Calculated properties

At the r2SCAN level, the (211) cubic K2IrVO6 surface [Fm-3m, No. 225] shows an E_vac − EF of 4.8 eV.

According to r2SCAN+U, tetragonal Cu2TiO4 [I4_1/amd, No. 141] has a magnetization M of 0.0 μB/atom.

At the r2SCAN level, Mg4CrS5 [C2/m] shows a cell volume per atom of 17 Å³ per atom.

According to r2SCAN, triclinic YScTe3Se [P-1, No. 2] has a formation energy of -1.4 eV per atom.